Simulation summary

FeVO3 [R3c], +3% biaxial strain in (0001), no Poisson relaxation / DFT (r2SCAN) / average DOS within approximately ±0.2 eV of the Fermi level: 0.943 states/eV per atom / spin polarization near EF: 4.04 % / highest spin moment of any atom: 3.951 μB / avg. in-plane stress (+ = tension): 13.32 GPa
Mo2S3Se [P3m1], +3.6% uniaxial strain along [1-100] / PBE+D3(BJ) / ⟨ε⊥⟩: -0.628 %
SnPt2Se6 [P-3m1], +3% biaxial strain in the (0001) plane / optB88-vdW / average DOS within approximately ±0.2 eV of the Fermi level: 0.154 states/eV per atom
Cr4GaSiC2 [P-6m2] / DFT-PBEsol / density: 6.508 g/cm^3 / nearest-neighbor distance averaged over all atoms: 2.097 Å / cell length a: 2.837 Å / c lattice constant: 12.07 Å / Si-site bond length averaged over the 12 nearest neighbours: 2.660 Å